With HSE06, we obtain for Co<sub>4</sub>NbSc in #216 (under biaxial strain of +2% in the (110) plane) (remark: without LO-TO splitting) a top zone-centre optical mode of 337 cm^-1. Calculations on B<sub>7</sub>NP<sub>6</sub> in #146 with PET-OMat-S+D3(BJ) (machine-learned potential) yield a bulk modulus of 177 GPa. Calculations on Sc3PtO in Pm-3m with PBEsol yield an atomic volume of 15.7 A^3/atom. With Hartree-Fock, we obtain for ZrHf2S2Se4 in C2 a calculated band gap E<sub>g</sub> of 6.99 eV. With r²SCAN, we obtain for Mo<sub>3</sub>Nb<sub>4</sub>Ru in #123 an electrical resistivity at 300 K of 10.4 μΩ-cm. Calculations on Cd<sub>2</sub>Mg<sub>3</sub>O<sub>6</sub>Zn in #1 with r²SCAN yield a θ<sub>D</sub>^el of 388.8 K. Calculations on AlHgSc<sub>2</sub> in #225 (in the unit cell of Sc<sub>2</sub>AlIn) with MS0 yield a density of states N(E) averaged over approximately E<sub>F</sub> ± 0.2 eV of 0.694 states/eV per atom and a Fermi-surface average of v<sub>F</sub> of 3.542 10⁵ m/s. With LDA+SOC, we obtain for BiFeO<sub>6</sub>PbSr in #216 (in the unit cell of SrPbFeNbO<sub>6</sub>) a total magnetic moment per atom of 0.33 μ_B/atom.